{"formula": "LiCo3Al4", "sg": "Im-3m", "xc": "DFT (r2SCAN)", "atomic volume [Å^3/atom]": 11.8}
{"formula": "MnNi3Sn2", "sg": "P-3m1", "xc": "DFT (r2SCAN)", "atomic volume [Å^3/atom]": 14.3}
{"formula": "Gd10Lu3Sc3O24", "sg": "P-1", "xc": "DFT (r2SCAN)", "atomic volume [Å^3/atom]": 14.6}
{"formula": "Ti2Co2SnTe", "sg": "I-42d", "xc": "DFT (r2SCAN)", "atomic volume [Å^3/atom]": 16.8}
{"formula": "AgFeSe2", "sg": "Pna2_1", "xc": "DFT (r2SCAN)", "atomic volume [Å^3/atom]": 24.1}
{"formula": "W8CdZn", "sg": "C2/m", "xc": "DFT (r2SCAN)", "atomic volume [Å^3/atom]": 16.2}
{"formula": "Au17GaAl18S36", "sg": "Amm2", "xc": "hybrid DFT (HSE06)", "atomic volume [Å^3/atom]": 19.5}
{"formula": "Na2ThN2", "sg": "P-3m1", "xc": "r2SCAN+rVV10", "atomic volume [Å^3/atom]": 15.6}